## thermal ALD of Ru on the Ru(10-15) surface from cyclopentadienyl ethyl(dicarbonyl)ruthenium and O3, doses: 10 Pa for 2 s then 100 Pa for 10 s, with 5 s purges
a mean-field microkinetic model on optB88-vdW//rev-vdW-DF2 (worse than guessing on published processes) results
remark: this model missed its lab check; every site acts as a step edge in the model; the precursor already loosens a ligand as it lands; the model has no sink for the precursor's carbon, so any that stays limits growth; saturation is unsure, as dense layers rebuild the surface; self-limited growth
net Ru gain per ALD cycle at a substrate temperature of 200 °C: 2.7 atoms/nm²
net Ru gain per ALD cycle at a substrate temperature of 300 °C: 3.4 atoms/nm²
net Ru gain per ALD cycle at a substrate temperature of 400 °C: 3.9 atoms/nm²